Computed values

r2SCAN+rVV10 run on RuMnTc3V3 (10-14) (R3m) finished: γ_surf = 3.39 J/m²